Computed values

Tl$_2$ReTcS$_4$ (P1), temperature: 300 by self-consistent phonons (a learned potential corrected by r2SCAN+rVV10, on DFT's structure as the potential relaxed it when warm) => lowest static phonon frequency in the supercell at room temperature (SCPH, r2SCAN-corrected potential) -7 cm^-1, SCPH static frequency of the lowest cell-doubling phonon at room temperature with an r2SCAN-corrected MLIP -7 cm^-1, lowest static optical phonon frequency at Γ (SCPH, r²SCAN-corrected potential, 300 K) 9 cm^-1, static frequency of the softest zone-centre optic mode, when that mode is polar, from SCPH at room temperature using an r²SCAN-corrected interatomic potential 9 cm^-1, degree of anharmonicity at room temperature (SCPH, machine-learned potential corrected to r2SCAN+rVV10) 0.20, volume at room temperature from SCPH with an r2SCAN-corrected machine-learned potential 23.98 Å³ per atom